Crystal; Space group; Method; E_mix (ref. NaLaSe2 and NaLaS2, both R-3m) [meV/atom]
monoclinic NaLaSeS; C2/m; mBEEF; 6.898